Calculations on ThP₂S₆ (P4₂/m) with r²SCAN+rVV10 yield a phonon cutoff frequency of 633 cm^-1, a first moment of the normalized phonon density of states of 265 cm^-1, a first-moment Debye temperature of 509 K, a maximum phonon gap of 86 cm^-1, a vibrational zero-point energy of 49.3 meV per atom and a mass-specific isochoric heat capacity at 298 K of 0.390 kJ/(kg K). With r²SCAN, we obtain for α-Sr₂GeN₂ (remark: may be too low, without LO-TO splitting) a phonon cutoff frequency of 657 cm^-1. Calculations on B2S3 (P21/c) with r²SCAN+rVV10 yield a phonon cutoff frequency of 1045 cm^-1, a maximum ω_LO(Γ) of 1045 cm^-1, a first moment of the normalized phonon density of states of 427 cm^-1, a first-moment Debye temperature of 819 K, a maximum phonon gap of 188 cm^-1 and a vibrational zero-point energy of 79.4 meV per atom. With r²SCAN, we obtain for AlInAg₂O₄ (P-3m1) a phonon cutoff frequency of 740 cm^-1, a maximum ω_LO(Γ) of 740 cm^-1, a first moment of the normalized phonon density of states of 324 cm^-1, a first-moment Debye temperature of 622 K, a maximum phonon gap of 10 cm^-1 and a vibrational zero-point energy of 60.3 meV per atom. With r²SCAN, we obtain for Ba₂GeO₄ (P2₁/m) a phonon cutoff frequency of 759 cm^-1, a maximum ω_LO(Γ) of 759 cm^-1, a first moment of the normalized phonon density of states of 288 cm^-1, a first-moment Debye temperature of 553 K, a maximum phonon gap of 216 cm^-1 and a vibrational zero-point energy of 53.6 meV per atom. Calculations on Cu₂BiF₆ (C2/m) with r²SCAN (remark: may be too low, without LO-TO splitting) yield a phonon cutoff frequency of 472 cm^-1. Calculations on Cr₄MnCoS₈ (F-43m) with r²SCAN yield a phonon cutoff frequency of 383 cm^-1, a maximum ω_LO(Γ) of 378 cm^-1, a first moment of the normalized phonon density of states of 249 cm^-1, a first-moment Debye temperature of 477 K, a maximum phonon gap of 0 cm^-1 and a vibrational zero-point energy of 46.3 meV per atom. Calculations on MnVF4 (P21/c) with r²SCAN+U yield a phonon cutoff frequency of 524 cm^-1, a maximum ω_LO(Γ) of 524 cm^-1, a first moment of the normalized phonon density of states of 264 cm^-1, a first-moment Debye temperature of 507 K, a maximum phonon gap of 0 cm^-1 and a vibrational zero-point energy of 49.1 meV per atom.